First-principles data

crystal	system	theory	remark	height relative to the layer mid-plane (negative below) [Å]
single Nb atom on freestanding 1H-WS2 monolayer with two adjacent S vacancies in the top S layer	adsorbed from below	r2SCAN+rVV10	this method missed its lab check	-3.01